DFT-r2SCAN run on TiRhP (P-62m) finished: mean Bader basin volume V_Bader of Ti = 9.6 Å^3, mean Bader basin volume V_Bader of Rh = 16.0 Å^3, mean Bader basin volume V_Bader of P = 15.6 Å^3